DFT-r2SCAN gives Ti3Ni2Pd2P4 (space group Pm) a minimum Ni–P interatomic distance of 2.23 Å, a minimum Pd–P interatomic distance of 2.34 Å and a minimum Ti–P interatomic distance of 2.39 Å.
DFT-r2SCAN predicts that Y4Rh2Pd (space group R-3m) has an yttrium 4d density of states at the Fermi energy per eV per yttrium atom of 0.48, a rhodium 4d density of states at the Fermi energy per eV per rhodium atom of 0.16 and a palladium 4d density of states at the Fermi energy per eV per palladium atom of 0.078.
DFT-r2SCAN predicts that Mn3AlC (space group Pm-3m) (remark: metallic, and in good metals electrons carry most of the heat) has a B/G of 1.51, a P-wave velocity VP of 6.37 km/s, a transverse wave speed cT of 3.78 km/s, an average sound speed v_avg of 4.19 km/s, a characteristic Debye temperature Θ of 539 K and a glass limit of κ_lat of 1.4 W/m·K.
r2SCAN+rVV10 predicts that C5H16Cl2O9P2Zn (space group P-1) has a minimum H–O interatomic distance of 0.97 Å, a minimum H–C interatomic distance of 1.09 Å, a minimum C–O interatomic distance of 1.45 Å, a minimum P–O interatomic distance of 1.49 Å, a minimum C–Cl interatomic distance of 1.79 Å and a minimum Zn–O interatomic distance of 2.05 Å.
DFT-r2SCAN gives CsK2Mg3H9 (space group R-3m) a number of electrons in occupied 5p states per Cs atom of 6.0, a centroid of the occupied Cs 5p PDOS (E_VBM = 0) of -7.44 eV, a number of electrons in occupied 3p states per K atom of 6.0, a centroid of the occupied K 3p PDOS (E_VBM = 0) of -13.21 eV, a number of electrons in occupied 1s states per H atom of 1.6 and a centroid of the occupied H 1s PDOS (E_VBM = 0) of -1.66 eV.
DFT-r2SCAN predicts that CaIrGe (space group Pnma) has a mean atoms-in-molecules (AIM) basin volume for Ca of 12.8 Å^3, a mean atoms-in-molecules (AIM) basin volume for Ir of 25.4 Å^3 and a mean atoms-in-molecules (AIM) basin volume for Ge of 18.2 Å^3.
r2SCAN+U predicts that CoPtNpO6 (space group P-31c) has an average net Bader charge per Co atom of 1.51 e, an average net Bader charge per Pt atom of 1.59 e, an average net Bader charge per Np atom of 2.78 e and an average net Bader charge per O atom of -0.98 e.
r2SCAN+rVV10 predicts that KNaPaI6 (space group P-31c) has a centroid of the occupied I 5p PDOS (E_VBM = 0) of -2.52 eV.